DFT results

compound	symmetry	method	calculated Kane parameter Ep for the transition across the lowest direct bandgap [eV]
monoclinic SiTeS	P2_1/c, monoclinic	r²SCAN+rVV10	0.04
orthorhombic potassium zinc selenide K2Zn3Se4	Ibam, orthorhombic	r²SCAN	6.24